DFT results

Task: estimate the r²SCAN ΔSCF result for am-InGaZnO4 (defect-free, melt-quenched sample 3) (remark: such values missed their lab check; a learned potential made the glass).
Answer: change in the mean O 1s − In 3d binding energy difference relative to crystalline In2O3 0.13 eV, Δ[EB(O 1s) − EB(Ga 2p)] (mean binding energies, relative to crystalline β-Ga2O3) -0.26 eV and change in the mean O 1s − Zn 2p binding energy difference relative to crystalline ZnO -0.33 eV